{"formula": "Sr2CuSn3", "sg": "Cm", "xc": "r2SCAN meta-GGA", "calculated band gap [eV]": 0.0}
{"formula": "cubic La6NOSn2", "sg": "Fm-3m, No. 225", "xc": "HSE12s", "calculated band gap [eV]": 0.0}
{"formula": "orthorhombic Mg4S4TeZn", "sg": "Imm2, No. 44", "xc": "HSE06 hybrid DFT", "calculated band gap [eV]": 2.3}
{"formula": "hexagonal AlAsHNa", "sg": "P63mc, No. 186", "case": "-2% axial strain in the [11-20] direction", "xc": "DD-PBE0", "calculated band gap [eV]": 2.8}